DFT results

Q: What does r2SCAN+rVV10 give for Bi₂Sn₄Se₇ (C2/m, No. 12)?
A: The electrons per atom (filled shells, Bi 6s) is 1.9, the band centre from the Fermi level (filled shells, Bi 6s) is -11.16 eV, the electrons per atom (filled shells, Bi 6p) is 2.3, the electrons per atom (filled shells, Sn 5s) is 1.9, the band centre from the Fermi level (filled shells, Sn 5s) is -6.11 eV and the electrons per atom (filled shells, Sn 5p) is 1.8.

Q: What does r²SCAN give for FeSbTe (P2₁/c, No. 14)?
A: The electrons per atom (filled shells, Fe 3d) is 7.0, the band centre from the Fermi level (filled shells, Fe 3d) is -2.20 eV, the electrons per atom (filled shells, Sb 5s) is 1.7, the band centre from the Fermi level (filled shells, Sb 5s) is -9.65 eV, the electrons per atom (filled shells, Sb 5p) is 3.3 and the band centre from the Fermi level (filled shells, Sb 5p) is -3.52 eV.

Task: estimate the r2SCAN+rVV10 result for Th₃PaSe₄ (I4/mmm, No. 139).
Answer: electrons per atom (filled shells, Th 6d) 2.8, electrons per atom (filled shells, Th 5f) 0.7, band centre from the Fermi level (filled shells, Th 5f) -1.96 eV, electrons per atom (filled shells, Pa 6d) 2.9, electrons per atom (filled shells, Pa 5f) 1.9 and band centre from the Fermi level (filled shells, Pa 5f) -0.91 eV

Q: What does r2SCAN+rVV10 give for Rb₂PaPu₂S₆ (C2/m, No. 12)?
A: The electrons per atom (filled shells, Rb 4p) is 6.0, the band centre from the valence band top (filled shells, Rb 4p) is -12.05 eV, the electrons per atom (filled shells, Pa 6d) is 2.4, the electrons per atom (filled shells, Pa 5f) is 1.8, the band centre from the valence band top (filled shells, Pa 5f) is -1.34 eV and the electrons per atom (filled shells, Pu 6d) is 1.9.

Task: estimate the r2SCAN+rVV10 result for PbZnIn₂Br₆ (R3̄, No. 148).
Answer: electrons per atom (filled shells, Pb 6s) 2.0, band centre from the valence band top (filled shells, Pb 6s) -6.99 eV, electrons per atom (filled shells, Pb 6p) 1.4, electrons per atom (filled shells, Zn 3d) 10, band centre from the valence band top (filled shells, Zn 3d) -6.40 eV and electrons per atom (filled shells, In 5s) 2.0

Q: What does r2SCAN+rVV10 give for KCaRhCl₆ (P3̄1c, No. 163)?
A: The electrons per atom (filled shells, K 3p) is 6.0, the band centre from the valence band top (filled shells, K 3p) is -11.99 eV, the electrons per atom (filled shells, Rh 4d) is 7.6, the band centre from the valence band top (filled shells, Rh 4d) is -1.90 eV, the electrons per atom (filled shells, Cl 3p) is 5.5 and the band centre from the valence band top (filled shells, Cl 3p) is -2.34 eV.

Q: What does r2SCAN+rVV10 give for Sb₁₆S₃ (R3̄m, No. 166)?
A: The electrons per atom (filled shells, Sb 5s) is 1.8, the band centre from the Fermi level (filled shells, Sb 5s) is -9.38 eV, the electrons per atom (filled shells, Sb 5p) is 3.1, the band centre from the Fermi level (filled shells, Sb 5p) is -3.57 eV, the electrons per atom (filled shells, S 3p) is 4.6 and the band centre from the Fermi level (filled shells, S 3p) is -3.73 eV.

Task: estimate the r²SCAN result for Ca2CoRu3Ge4 (P-4m2).
Answer: electrons per atom (filled shells, Co 3d) 8.0, band centre from the Fermi level (filled shells, Co 3d) -1.55 eV, electrons per atom (filled shells, Ru 4d) 7.6, band centre from the Fermi level (filled shells, Ru 4d) -2.25 eV, electrons per atom (filled shells, Ge 4s) 1.4 and band centre from the Fermi level (filled shells, Ge 4s) -9.15 eV